1. ordered LiTa$_{0.125}$Nb$_{0.875}$O$_3$ (R3, no. 146), Nb-on-Ta antisite defect (NbTa): r2SCAN with HSE06 band edges (remark: further charges may be stable) transition level above valence band (+4/0) 0.92 eV, transition level below conduction band (+4/0) 4.12 eV